TiMo2TaSi4 (space group Pmm2), +2.4% biaxial strain in the (100) plane, other dimensions held | DFT (r2SCAN) | mean nearest-neighbor separation 2.627 Å | smallest first-neighbour distance of silicon 2.589 Å | maximum distance from Si to its first-shell neighbors 3.123 Å
monoclinic NiNb3O8 (space group Cm), using the V3NiO8 cell parameters | DFT (r2SCAN) | mean nearest-neighbor separation 1.884 Å | Nb-site bond distance averaged over the first neighbor shell 1.987 Å
4H-ZnS (space group P6_3mc), uniaxial [1-100] strain of -3%, laterally clamped | hybrid DFT (HSE06) | mean nearest-neighbor separation 2.320 Å | smallest first-neighbour distance of zinc 2.319 Å | maximum distance from Zn to its first-shell neighbors 2.336 Å
cubic ScB12 | DFT-PBEsol (remark: doubtful) | mean nearest-neighbor separation 1.766 Å | a 7.374 Å | average nearest-neighbor distance at the 24-coordinate Sc site 2.740 Å; vs measured: a = 7.422 Å (UB12 type, X-ray powder diffraction)
trigonal Ga3PAsSb (space group P3m1), using the Al3PAsSb cell parameters | DFT-PBEsol | mean nearest-neighbor separation 2.451 Å | average nearest-neighbor distance at the 4-coordinate Ga site 2.502 Å
orthorhombic ZrB (space group Pnma), using the TiB cell parameters | DFT (r2SCAN) | mean nearest-neighbor separation 2.057 Å | average nearest-neighbor distance at the 7-coordinate Zr site 2.392 Å
TaB2 (space group P6/mmm), on the lattice of CrB2 | DFT-PBEsol | mean nearest-neighbor separation 1.888 Å | average nearest-neighbor distance at the 12-coordinate Ta site 2.250 Å
tetragonal MnRbCl3 (space group P4/mbm), spin spiral, turn angle 120° | DFT-PBEsol | mean nearest-neighbor separation 2.696 Å
tetragonal MgSr2BaAs2O (space group I4mm), using the BaSr2MgSb2O cell parameters | hybrid DFT (HSE06) | mean nearest-neighbor separation 2.682 Å | As-site bond distance averaged over the first neighbor shell 3.528 Å
tetragonal Mn3Nb2V (space group I4/mmm), using the TaNb2Mn3 cell parameters | DFT (r2SCAN) | mean nearest-neighbor separation 2.626 Å | average nearest-neighbor distance at the 8-coordinate V site 2.626 Å
CuCoRhF6 (space group P312), spins up-up-down | DFT-PBEsol | mean nearest-neighbor separation 2.034 Å
monoclinic CdPb4Te5 (space group C2/m), using the Pb4ZnTe5 cell parameters | hybrid DFT (HSE06) | mean nearest-neighbor separation 3.101 Å | average nearest-neighbor distance at the 6-coordinate Cd site 3.078 Å
monoclinic PbCu2SeS2 (space group Cc), using the Cu2GeSeS2 cell parameters | DFT-PBEsol | mean nearest-neighbor separation 2.235 Å | average nearest-neighbor distance at the 4-coordinate Pb site 2.560 Å
ZrAs2O6F2 (space group P-3m1), +2.4% uniaxial strain along [0001], other dimensions held | HSE06+D3 | mean nearest-neighbor separation 1.700 Å | smallest first-neighbour distance of arsenic 1.654 Å | maximum distance from As to its first-shell neighbors 1.705 Å
hexagonal SnPt2Y (space group P6_3/mmc), uniaxial [1-100] strain of +3%, laterally clamped | DFT (r2SCAN) | mean nearest-neighbor separation 2.825 Å | smallest first-neighbour distance of yttrium 3.020 Å | maximum distance from Y to its first-shell neighbors 3.072 Å
orthorhombic CrTa11 (space group Cmmm), +1.6% (100) biaxial strain, out-of-plane dimension fixed | DFT (r2SCAN) | mean nearest-neighbor separation 2.816 Å | smallest first-neighbour distance of chromium 2.784 Å | maximum distance from Cr to its first-shell neighbors 2.805 Å
tetragonal ZnTe (space group P4_2/mnm), +4.5% shear deformation between [110] and [001] | hybrid DFT (HSE06) | mean nearest-neighbor separation 2.632 Å | smallest first-neighbour distance of tellurium 2.625 Å | maximum distance from Te to its first-shell neighbors 2.695 Å
monoclinic Ga6Pt2Mo2Nb (space group Cm), using the NbMo2Pt2Al6 cell parameters | DFT (r2SCAN) | mean nearest-neighbor separation 2.564 Å | average nearest-neighbor distance at the 12-coordinate Ga site 2.806 Å
rhombohedral AgPdLa2O6 (space group R-3), using the La2PdCuO6 cell parameters | DFT (r2SCAN) | mean nearest-neighbor separation 2.055 Å | average nearest-neighbor distance at the 6-coordinate Ag site 2.091 Å
FeB2 (space group P6/mmm), on the lattice of TaB2 | DFT-PBEsol | mean nearest-neighbor separation 1.997 Å | average nearest-neighbor distance at the 12-coordinate Fe site 2.425 Å
rhombohedral PdPt3Se8 (space group R-3m), +5.4% shear deformation between [11-20] and [0001] | r2SCAN+D3(BJ) | mean nearest-neighbor separation 2.505 Å | smallest first-neighbour distance of platinum 2.504 Å | maximum distance from Pt to its first-shell neighbors 2.508 Å
SrIr2B2 (space group Fddd), +4.5% biaxial strain in the (001) plane, other dimensions held | DFT (r2SCAN) | mean nearest-neighbor separation 2.376 Å | smallest first-neighbour distance of boron 2.172 Å | maximum distance from B to its first-shell neighbors 2.205 Å
orthorhombic CdSr2Sb2 (space group Cmc2_1), using the Ba2CdSb2 cell parameters | hybrid DFT (HSE06) | mean nearest-neighbor separation 3.146 Å | Sr-site bond distance averaged over the first neighbor shell 3.514 Å
orthorhombic Co5IrMo2 (space group Amm2), +1.5% shear deformation between [010] and [100] | DFT (r2SCAN) | mean nearest-neighbor separation 2.510 Å | smallest first-neighbour distance of molybdenum 2.480 Å | maximum distance from Mo to its first-shell neighbors 2.670 Å